| formula | symmetry | case | theory | result |
|---|---|---|---|---|
| GeBiGaTe4 | R3m | isolated sheet, N = 2 layers | rev-vdW-DF2 | mean nearest-neighbour distance 2.933 Å; thickness excluding van der Waals radii 24.11 Å; mean interlayer distance 13.48 Å |
| BiAlTe3 (010) surface | P2_1/m | d_slab = 12.4 Å | DFT-PBEsol | mean nearest-neighbour distance 2.739 Å; slab thickness between the outermost nuclei 11.31 Å; minimum interatomic distance 2.593 Å |
| GeRhTe3 | R-3 | isolated sheet, N = 2 layers | HSE06+D3 | mean nearest-neighbour distance 2.566 Å; thickness excluding van der Waals radii 10.11 Å; mean interlayer distance 6.858 Å |
| NbCoTe2 | Cmce | sheet, 1 layer | r2SCAN+D3(BJ) | mean nearest-neighbour distance 2.535 Å; thickness excluding van der Waals radii 4.689 Å; lattice parameter a 6.313 Å; b-axis length 7.644 Å |